Calculated properties

Pt(111)-supported Pd4 cluster, lowest heaped or upright form by r2SCAN+rVV10 → d_min(Pd-Pd) in the cluster 2.57 Å, shortest bond length to surface Pt 2.61 Å, overall charge state of the cluster from Bader charge analysis 0.30 e, net Hirshfeld spin moment of the cluster 1.2 μ_B, cluster–support adhesion energy, E_adh (gas-phase cluster fixed in the adsorbed geometry as reference, positive for binding) 7.32 eV